Simulation summary

Cs3H(SH)2 (space group P4/n) / r²SCAN+rVV10 / net spin moment: 0.00 μ_B/atom
LiGeBS4 (space group I-4) / r²SCAN+rVV10 / net spin moment: 0.00 μ_B/atom
PrCu2Ga (space group Fm-3m) / r²SCAN (remark: 4f moments left out) / net spin moment: 0.00 μ_B/atom
LuNa3F6 (space group R3, No. 146) / r²SCAN+rVV10 / net spin moment: 0.00 μ_B/atom
CuZr3Te6 (space group P21/m) / r²SCAN / net spin moment: 0.00 μ_B/atom
Ar2Hg (space group P-3m1) / r²SCAN+rVV10 / net spin moment: 0.00 μ_B/atom
Zr4O2N3F3 (space group P1, No. 1) / r²SCAN+D4 / net spin moment: 0.00 μ_B/atom
PrPdSb (space group P-6m2) / r²SCAN (remark: 4f moments left out) / net spin moment: 0.00 μ_B/atom
YB6 (space group P4/mmm) / r²SCAN / net spin moment: 0.00 μ_B/atom
Cu2La2Li (space group P4/mbm, No. 127) / GGA-PBEsol / net spin moment: 0.00 μ_B/atom
CdLiBS3 (space group Cc, No. 9) / r²SCAN / net spin moment: 0.00 μ_B/atom
RuTcTiSb (space group P4_2/mmc, No. 131) / r²SCAN+rVV10 / net spin moment: 0.00 μ_B/atom
Ni2NdAs2 (space group I4/mmm, No. 139) / r²SCAN (remark: 4f moments left out) / net spin moment: 0.00 μ_B/atom
NiCoSiP (space group Pmc2_1, No. 26) / r²SCAN / net spin moment: 0.00 μ_B/atom
germanium diarsenide (space group Pnma, No. 62) / r²SCAN / net spin moment: 0.00 μ_B/atom
Bi3AgRh3Li2 (space group P6_3/mcm, No. 193) / r²SCAN+rVV10 / net spin moment: 0.00 μ_B/atom